Computed values

Q: What does DFT-r2SCAN give for IrPd₇ (Fm3̄m, cubic)?
A: The wavenumber of the lowest-lying optical phonon at the Brillouin zone centre (negative if imaginary) is 97.64 cm⁻¹.

Task: estimate the DFT-HSE06 result for Zn₂AuY₂Tb (P3̄m1, trigonal).
Answer: volume 23.2 Å3/atom

Task: estimate the SOGGA result for HfTiCN (P4mm, tetragonal).
Answer: volume 10.8 Å3/atom

Task: estimate the DFT-r2SCAN result for ZnCd₅S₄Se₂ (P3m1, trigonal).
Answer: wavenumber of the lowest-lying optical phonon at the Brillouin zone centre (negative if imaginary) 23.64 cm⁻¹, direction-averaged lattice contribution to the thermal conductivity at room temperature 4.471 W/mK, lattice thermal conductivity κ⊥ (normal to c) at room temperature 4.869 W/mK and average κL at room temperature (isotopically pure) 4.568 W/mK

Q: What does MACE-MPA-0+D3(BJ) (machine-learned potential) give for Sn₃Zr₂S₇Se₃ (P3m1, trigonal)?
A: The ΔEf is -0.91 eV atom⁻¹.

Task: estimate the PET-OMAD-S (machine-learned potential) result for BaScAu2Ga2 (P-3m1).
Answer: bulk modulus B0 68 GPa

Q: What does DFT-r2SCAN give for Ga₂MgTe₂Se₂ (C2, monoclinic)?
A: The bulk modulus B0 is 34 GPa.

Q: What does DFT-r2SCAN give for Pb2HgSeS2 (C2/c)?
A: The transverse elastic wave velocity in the polycrystal is 1.418 km/s and the Debye temperature derived from elastic moduli is 157.3 K.

Task: estimate the DFT-HSE06 result for Pb2Zn4S5Se (R3m).
Answer: volumetric mass density 5.108 g/cm^3, mean nearest-neighbor separation 2.449 Å, unit cell dimension a 3.955 Å, length of lattice vector c 65.88 Å and mean Pb-site bond distance (CN = 4) 2.857 Å

Q: What does DFT-PBEsol give for ordered Mg₀.₅Zn₀.₅Y (P4/mmm, tetragonal)?
A: The elastic stiffness constant C13 is 41.59 GPa, the elastic stiffness constant C33 is 56.02 GPa, the elastic stiffness constant C44 is 46.15 GPa, the directionally averaged bare plasma frequency is 2.754 eV, the unscreened plasma energy in the basal plane is 2.357 eV and the c-axis Drude plasma frequency is 3.412 eV.

Q: What does rev-vdW-DF2 give for Li₂SrGeS₂Se₂ (C2, monoclinic) (under biaxial strain of -2% in the (001) plane)?
A: The volume is 22.1 Å3/atom.

Q: What does HISS give for Nb4InSiC2 (P-6m2)?
A: The density of states within about 0.2 eV of the Fermi energy is 0.320 states/eV per atom.

Q: What does DFT (LDA) give for ZnHgCd₂Te₄ (R3m, rhombohedral)?
A: The volume is 32.0 Å3/atom.

Task: estimate the SCAN0 result for BiAlSr₂O₆ (I4/m, tetragonal).
Answer: volume 12.2 Å3/atom

Task: estimate the optPBE-vdW result for AlNbHf₂C₄ (Pmmm, orthorhombic).
Answer: volume 11.8 Å3/atom

Task: estimate the MACE-MPA-0+D3(BJ) (machine-learned potential) result for NbLaCa₂O₆ (R3̄, rhombohedral).
Answer: wavenumber of the lowest-lying optical phonon at the Brillouin zone centre (negative if imaginary) 90.67 cm⁻¹

Q: What does DFT-r2SCAN give for VW₃CN (Imm2, orthorhombic)?
A: The volume is 11.8 Å3/atom.

Task: estimate the rVV10+SOC result for NdHI₂ (P6₃/mmc, hexagonal) (fixed LaHI₂ cell).
Answer: net spin moment 0.75 μB per atom

Q: What does DFT-HSE06 give for Rb₂SCl₄IBr (I4mm, tetragonal)?
A: The volume is 31.9 Å3/atom.

Q: What does DFT-r2SCAN give for W₂InLuO₈ (P3̄m1, trigonal)?
A: The ΔEf is -2.48 eV atom⁻¹.

Task: estimate the DFT-HSE06 result for Mg₂S₃O (P2₁, monoclinic).
Answer: calculated bandgap 2.80 eV

Task: estimate the evGW0@r2SCAN result for NbLa₂KO₆ (C2/m, monoclinic) (under biaxial strain of +1.5% in the (010) plane).
Answer: calculated bandgap 5.86 eV

Q: What does DFT-PBEsol give for RhAgRb₂H₆ (P3̄m1, trigonal) (under biaxial strain of -1.5% in the (0001) plane)?
A: The wavenumber of the lowest-lying optical phonon at the Brillouin zone centre (negative if imaginary) is 23.94 cm⁻¹, the mean electronic dielectric constant ε∞ is 3.852, the long-wavelength index of refraction (isotropic average) is 1.963 and the ne − no is 0.481.

Q: What does DFT (LDA) give for In₂AgAsS₂ (I4̄m2, tetragonal)?
A: The ΔEf is -0.41 eV atom⁻¹.